{"formula": "hafnium dioxide", "sg": "Pca2_1, #29", "case": "silicon-vacancy pair (Si_Hf–V_O), charge -3, spin 1/2, on the O site with 3 Hf at a mean 2.10 Å, about C1 symmetry, nucleus: O with 1 Si at 1.79 Å and 2 Hf at 2.08 to 2.11 Å, 1.79 Å from the atom with the most spin", "xc": "HSE06", "remark": "the electron may be partly the host's own", "oxygen-17 hyperfine interaction tensor eigenvalue closest to zero [MHz]": -22.3, "intermediate-magnitude principal value of the ¹⁷O hyperfine tensor [MHz]": -22.7, "principal component of A(¹⁷O) with the largest absolute value [MHz]": -33.0, "core spin-polarisation contribution to A_iso(¹⁷O) [MHz]": 2.33}
{"formula": "theta-Al2O3", "sg": "C2/m", "case": "F on O's site next to interstitial H, charge -1, spin 1/2, on the O site with 3 Al at a mean 1.83 Å, about C1 symmetry, nucleus: O with 4 Al at 1.80 to 1.97 Å, 1.8 Å from the atom with the most spin", "xc": "HSE06", "remark": "this charge is never the stable one", "oxygen-17 hyperfine interaction tensor eigenvalue closest to zero [MHz]": -83.9, "intermediate-magnitude principal value of the ¹⁷O hyperfine tensor [MHz]": -84.8, "principal component of A(¹⁷O) with the largest absolute value [MHz]": -104, "core spin-polarisation contribution to A_iso(¹⁷O) [MHz]": 3.34}
{"formula": "HfZrO4", "sg": "Pc", "case": "F on O's site next to W on Hf's site, polar orthorhombic phase, Hf and Zr in alternate (001) planes, charge +1, spin 1, on the O site with 2 Hf and 1 Zr at a mean 2.11 Å, about C1 symmetry, nucleus: O with 1 W at 2.07 Å, 2 Zr at 2.14 to 2.26 Å and 1 Hf at 2.24 Å, 2.07 Å from the atom with the most spin", "xc": "HSE06", "oxygen-17 hyperfine interaction tensor eigenvalue closest to zero [MHz]": -0.37, "intermediate-magnitude principal value of the ¹⁷O hyperfine tensor [MHz]": -5.05, "principal component of A(¹⁷O) with the largest absolute value [MHz]": 5.79, "core spin-polarisation contribution to A_iso(¹⁷O) [MHz]": 1.85}